DFT results

| compound | space group | system | functional | result |
|---|---|---|---|---|
| Pd$_3$Au$_4$Cu | C2/m | - | r²SCAN | unit-cell parameter a 8.713 Å; unit-cell edge length b 4.055 Å; unit-cell edge length c 8.078 Å; volumetric mass density 15.37 g/cm³; average nearest-neighbor distance 2.763 Å; cell angle beta (conventional cell) 117.6 degrees |
| Au$_2$Cu$_3$InSn$_6$ | P$\bar{3}$m1 | - | r²SCAN | unit-cell parameter a 4.321 Å; unit-cell edge length c 16.00 Å |
| M-type LuTaO4 | C2/c | Ni substituting for Ta, 1 in 4 | HSE | unit-cell parameter a 6.742 Å; unit-cell edge length b 10.78 Å; unit-cell edge length c 4.949 Å; mean distance between the dopant and its 4 nearest neighbours 1.846 Å; relative change in volume per atom -2.106 % |
| Co4NiSi10 | I4/mmm | Ir substituting for Co (site 2 of 2), 12.5% Ir | r²SCAN | unit-cell parameter a 3.786 Å; unit-cell edge length c 26.85 Å; mean distance between the dopant and its 8 nearest neighbours 2.430 Å; relative change in volume per atom 2.110 % |